DFT results

Crystal & Symmetry & System & Theory & Remark & Result \\
\hline
Hf$_3$SSe$_5$ & Cm & - & rev-vdW-DF2 & - & hole effective mass (harmonic mean over directions) 0.319 m₀ \\
ScIn4AlN6 & Pm & - & DFT (r2SCAN) & doubtful & hole effective mass (harmonic mean over directions) 0.478 m₀ \\
ordered Mg$_{0.5}$Zn$_{0.5}$Se & R3m & - & DFT-PBEsol & - & hole effective mass (harmonic mean over directions) 0.302 m₀ \\
SiC3 & Fmm2 & - & GFN1-xTB (tight binding) & - & hole effective mass (harmonic mean over directions) 1.309 m₀; Γ-point frequency of the computational cell's topmost phonon branch 1052 cm-1; enthalpy of mixing ΔH$_{mix}$ with respect to pure I4/mmm silicon and I4/mmm carbon 475.4 meV/atom \\
PbTiCl$_6$ & R3 & 2D sheet, 1 layer thick & PBE+D3(BJ) & doubtful & hole effective mass (harmonic mean over directions) 1.853 m₀ \\
InGa2AlSb4 & Ima2 & - & r²SCAN+rVV10 & - & hole effective mass (harmonic mean over directions) 0.094 m₀ \\
ordered PbZr$_{0.5}$Hf$_{0.25}$Ti$_{0.25}$O$_3$ & Amm2 & - & DFT-PBE & doubtful & hole effective mass (harmonic mean over directions) 0.581 m₀ \\
ordered Mg$_{0.25}$Zn$_{0.75}$Cl$_2$ & P1 & - & DFT (r2SCAN) & - & hole effective mass (harmonic mean over directions) 1.446 m₀; formation energy referenced to the Pna21 phases of ZnCl$_2$ and MgCl$_2$ 0.892 meV/atom \\
BaPbSn$_2$O$_6$ & Pmm2 & - & optB86b-vdW+U & doubtful & hole effective mass (harmonic mean over directions) 1.262 m₀ \\
InGaScAlO6 & Cm & - & SCAN & - & hole effective mass (harmonic mean over directions) 1.921 m₀ \\
Si2SeS3 & Cm & - & DFT (LDA) & - & hole effective mass (harmonic mean over directions) 1.512 m₀; Γ-point frequency of the computational cell's topmost phonon branch 602.0 cm-1 \\
ordered CsPbBr$_{1.5}$Cl$_{1.5}$ & Fmmm & - & PBE+D3(BJ) & - & hole effective mass (harmonic mean over directions) 0.183 m₀; Γ-point frequency of the computational cell's topmost phonon branch 240.7 cm-1 \\
NaLiPNbS6 & R3 & - & DFT-PBEsol & - & hole effective mass (harmonic mean over directions) 1.279 m₀ \\
ordered Mg$_{0.5}$Zn$_{0.5}$SnO$_3$ & R3 & - & r²SCAN+D3(BJ) & - & hole effective mass (harmonic mean over directions) 2.042 m₀; formation energy referenced to the R32 phases of ZnSnO$_3$ and MgSnO$_3$ -3.759 meV/atom \\
LiBaGaP$_2$ & I$\bar{4}$m2 & - & DFT (r2SCAN) & - & hole effective mass (harmonic mean over directions) 0.316 m₀ \\
Cu$_6$BrCl$_5$ & P31m & - & DFT (LDA) & - & hole effective mass (harmonic mean over directions) 0.891 m₀; VRH shear modulus G 9.36 GPa; aggregate Young's modulus Y (VRH) 26.88 GPa; Γ-point frequency of the computational cell's topmost phonon branch 288.9 cm-1; formation energy referenced to the P63mc phases of CuCl and CuBr 1.362 meV/atom; Poisson's ratio ν$_H$ in the Hill approximation 0.435 \\